Compound	Space group	Case	Theory	Result	measured
MgSiO3	R3c	-	PBEsol	hole mass (harmonic mean over directions) 1.764 m_e; shear modulus (Hill average) 149.3 GPa; Young's modulus (Hill average) 369.2 GPa; elastic constant C11 475.4 GPa; elastic constant C12 158.9 GPa; elastic constant C13 117.1 GPa	MgSiO3 (orthorhombic perovskite, Pnma): shear modulus = 184 GPa; MgSiO3 (phase not stated): Young's modulus = 90 GPa (ceramic)
PtZnO2	P4/nmm	nanosheet, 1 layer thick	HSE06@PBE	calculated smallest direct gap 2.760 eV	-
NaNCO	R3m	(11-20) surface, 6.9 Å film	PBE	calculated band gap 4.61 eV	-
Mg2PCl	P-6m2	(11-20) surface, 13.4 Å film	MACE-MPA-0 (machine-learned potential)	surface energy 0.25 J/m2	-